{"compound": "ZrTi4N5", "space_group": "I4/m", "system": "neutral Ti vacancy, 30-atom cell", "method": "LDA", "density of states within about 0.4 eV of the Fermi level [states/eV per atom]": 0.330}
{"compound": "Ti6InAlC2", "space_group": "P4/mmm", "system": "Zn substituting for Al, 1 in 4", "method": "PBE", "density of states within about 0.4 eV of the Fermi level [states/eV per atom]": 0.650}
{"compound": "CoNi3Si4", "space_group": "Pm", "system": "Al substituting for Ni (site 2 of 3), under +2% of biaxial strain in the (100) plane (on the ordered crystal's own axes), 8.33% Al", "method": "LDA", "density of states within about 0.4 eV of the Fermi level [states/eV per atom]": 0.326}
{"compound": "orthorhombic dimolybdenum carbide", "method": "revPBE", "density of states within about 0.4 eV of the Fermi level [states/eV per atom]": 0.583}
{"compound": "Zr2Ga", "space_group": "I4/mcm", "system": "neutral Ga vacancy, 24-atom cell", "method": "optB88-vdW", "density of states within about 0.4 eV of the Fermi level [states/eV per atom]": 1.025}
{"compound": "B20 RhGe", "space_group": "P213", "method": "PBE", "remark": "doubtful", "density of states within about 0.4 eV of the Fermi level [states/eV per atom]": 0.318}
{"compound": "VZr3N4", "space_group": "P4/mmm, No. 123", "system": "Mo incorporated on the vanadium sublattice, sublattice concentration 1/4", "method": "PBE", "density of states within about 0.4 eV of the Fermi level [states/eV per atom]": 0.364, "spin polarisation near the Fermi level [%]": 13.90, "largest spin moment on one atom [μB]": 1.931}
{"compound": "Al2IrLi", "space_group": "Fm-3m, No. 225", "method": "rSCAN", "density of states within about 0.4 eV of the Fermi level [states/eV per atom]": 0.363}
{"compound": "TaW2ZrS8", "space_group": "Pmm2", "method": "LDA", "density of states within about 0.4 eV of the Fermi level [states/eV per atom]": 0.457}
{"compound": "Cu2SO", "system": "nanosheet", "method": "PBE", "remark": "doubtful: the average over energy may be far from the value at the Fermi level itself, and can even change the other way", "density of states within about 0.4 eV of the Fermi level [states/eV per atom]": 0.443}
{"compound": "Ni2TiBe", "space_group": "P4/mmm, No. 123", "method": "revPBE", "density of states within about 0.4 eV of the Fermi level [states/eV per atom]": 0.687}
{"compound": "breithauptite (nickel antimonide)", "space_group": "P63/mmc, No. 194", "system": "(11-20) surface, film 3.9 angstroms in thickness", "method": "PBEsol", "density of states within about 0.4 eV of the Fermi level [states/eV per atom]": 0.503}